{"compound": "C20H12N2O2", "space_group": "P-1, no. 2", "method": "r2SCAN+rVV10", "Bader partial charge averaged over C sites [e]": 0.18, "Bader partial charge averaged over H sites [e]": 0.14, "Bader partial charge averaged over O sites [e]": -1.23, "Bader partial charge averaged over N sites [e]": -1.36}
{"compound": "Sc3CrRu4", "space_group": "P4/mmm", "system": "99Ru Mössbauer spectrum", "method": "DFT (r2SCAN)", "⟨δ⟩ relative to Ru metal [mm/s]": -0.08}
{"compound": "MgMn2Fe2P4O16", "space_group": "P1, no. 1", "method": "r2SCAN+U", "mean Mg Bader volume [Å^3]": 4.8, "mean Mn Bader volume [Å^3]": 9.6, "mean Fe Bader volume [Å^3]": 9.3, "mean P Bader volume [Å^3]": 2.8, "mean O Bader volume [Å^3]": 14.9}
{"compound": "MoW2Te2Se4", "space_group": "P3m1, no. 156", "method": "r2SCAN+rVV10", "W 5d orbital occupancy per atom": 5.1, "DOS-weighted average of E − E_VBM over occupied W 5d states [eV]": -2.91, "Mo 4d orbital occupancy per atom": 5.2, "DOS-weighted average of E − E_VBM over occupied Mo 4d states [eV]": -3.29, "Te 5s orbital occupancy per atom": 1.8, "DOS-weighted average of E − E_VBM over occupied Te 5s states [eV]": -11.37}
{"compound": "Ti2MoP2 (titanium molybdenum phosphide)", "space_group": "P4/mbm, no. 127", "method": "DFT (r2SCAN)", "elastic stiffness constant C11 [GPa]": 322, "elastic stiffness constant C12 [GPa]": 95.2, "elastic stiffness constant C13 [GPa]": 124, "elastic stiffness constant C33 [GPa]": 290, "elastic stiffness constant C44 [GPa]": 120, "elastic stiffness constant C66 [GPa]": 104}
{"compound": "Pd3Te4 (palladium telluride)", "space_group": "R-3m, no. 166", "method": "r2SCAN+rVV10", "G [GPa]": 25.4, "Young's modulus [GPa]": 67.3, "negative ratio of transverse to axial strain": 0.33, "ρ [g/cm3]": 8.46, "bulk modulus of elasticity [GPa]": 61.6, "AU": 1.4}
{"compound": "Mo7Cr intermetallic", "space_group": "R-3m, no. 166", "method": "DFT (r2SCAN)", "Vzz at the Cr nucleus [×10²¹ V/m²]": 0.36, "quadrupole asymmetry parameter for chromium": 0.00, "magnitude of the Cr quadrupole coupling constant [MHz]": 1.30, "frequency of the uppermost Cr NQR line [MHz]": 0.648}
{"compound": "Hf3Mn3Ge2Si", "space_group": "P-62m", "method": "DFT (r2SCAN)", "real relative permittivity (n² − k²) at 633 nm": 2.9, "absorptive part ε2 of the complex permittivity for 633 nm light": 21}
{"compound": "Ca2ScPuO6 (calcium scandium plutonium oxide)", "space_group": "P2_1/c, no. 14", "method": "r2SCAN+U", "mean Ca Bader volume [Å^3]": 11.9, "mean Sc Bader volume [Å^3]": 8.4, "mean Pu Bader volume [Å^3]": 14.4, "mean O Bader volume [Å^3]": 14.2}
{"compound": "LuYO3 (lutetium yttrium oxide)", "space_group": "P6_3/mmc, no. 194", "method": "DFT (r2SCAN)", "hole effective mass mh* in the (001) plane [m0]": 3.1, "hole effective mass along [001] [m0]": 0.75}
{"compound": "Zn2In2Sn intermetallic", "space_group": "P4/mbm, no. 127", "method": "DFT (r2SCAN)", "ε″ (interband, 3 eV)": 5.8, "ε″ (interband, 5 eV)": 1.3}
{"compound": "Ca3AlP3 (calcium aluminum phosphide)", "space_group": "Pnma, no. 62", "method": "DFT (r2SCAN)", "ratio of bulk modulus to shear modulus": 1.53, "longitudinal sound velocity [km s⁻¹]": 6.42, "vt [km s⁻¹]": 3.79, "mean sound velocity vm [km s⁻¹]": 4.20, "TD [K]": 441, "theoretical minimum κL [W m⁻¹ K⁻¹]": 0.97}
{"compound": "PbBiF7 (lead bismuth fluoride)", "space_group": "P2_1, no. 4", "method": "DFT (r2SCAN)", "mean Pb Bader volume [Å^3]": 13.1, "mean Bi Bader volume [Å^3]": 15.9, "mean F Bader volume [Å^3]": 15.9}
{"compound": "ScNbSi2 (scandium niobium silicide)", "space_group": "P2/c, no. 13", "method": "DFT (r2SCAN)", "Vzz at the Sc nucleus [×10²¹ V/m²]": 1.17, "quadrupole asymmetry parameter for scandium": 0.62, "magnitude of the Sc quadrupole coupling constant [MHz]": 6.21, "frequency of the uppermost Sc NQR line [MHz]": 1.28, "Vzz at the Nb nucleus [×10²¹ V/m²]": -2.23, "quadrupole asymmetry parameter for niobium": 0.31}
{"compound": "C10H15N3O2", "space_group": "P2/c, no. 13", "method": "r2SCAN+rVV10 shifted to the HSE06 gap", "calculated blueshift of the absorption onset from the bandgap [eV]": 0.07, "E_onset (direct absorption, α = 10/μm) [eV]": 2.53, "α_direct at λ = 589 nm [per μm]": 0.00, "η_max of an ideal 0.5 μm thick solar cell (direct transitions only) [%]": 13.6}
{"compound": "MgIrGe2 (magnesium iridium germanide)", "space_group": "Cmcm, no. 63", "method": "DFT (r2SCAN)", "G [GPa]": 60.5, "Young's modulus [GPa]": 156, "negative ratio of transverse to axial strain": 0.29, "ρ [g/cm3]": 9.02, "bulk modulus of elasticity [GPa]": 125, "AU": 0.46}